Calculated properties

According to DFT-r2SCAN, CaMnAl11 (C2/m) has a formation enthalpy of -0.13 eV/atom.
According to DFT-r2SCAN, Sr₂LaZn₃ (Cmmm) has a formation enthalpy of -0.23 eV/atom.
According to r²SCAN+rVV10, C₈H₁₂CuN₄O₆V₂ (P2₁/c) has a formation enthalpy of -0.65 eV/atom.
At the DFT-r2SCAN level, Na₃Sr₂SbO₆ (C2/m) shows a formation enthalpy of -2.20 eV/atom.